Calculations on copper interstitial close to the SiO₂/Si₃N₄ interface (0.5 Å into the amorphous SiO2 from interface 2, bonded to 2 N + 2 O at charge +2, bonded to 1 N + 1 O + 2 Si at charge -1) with HISS (remark: one site in one model; not converged with the cell's size; its depth differs with its charge; the same calculation in HSE06 missed its lab check) yield an Et − Ev (+1/-1), a-Si₃N₄ of 3.73 eV.